We ran r²SCAN on a Zn atom (bonded to 5 O; 2.48 Å from the defect) at interstitial H (charge +1; as a hydroxyl; nearest metals Zn at 2.5 Å, Ga at 2.6 Å, In at 2.6 Å, Zn at 2.9 Å and In at 3.1 Å) in a-InGaZnO4 obtained at a quenching rate of 270 K ps⁻¹ (remark: not checked against measurements; a learned potential made the glass; without the cell's charged background, about 0.2 eV higher per unit of positive charge; with the core hole its sign may differ) and found that its ΔEB(Zn 1s, initial state) with respect to the pristine-film Zn average is -0.11 eV and its Zn 1s binding energy shift in the initial-state approximation, relative to the same atom without the defect is 0.03 eV.